First-principles data

Compound, Space group, Functional, Net moment [μB/atom]
Y2CSe, R-3m, rev-vdW-DF2, 0.0